Calculations on SnPb7S6Se2 (#12) with GGA-PBEsol yield a volume per atom of 26.1 Å³ per atom.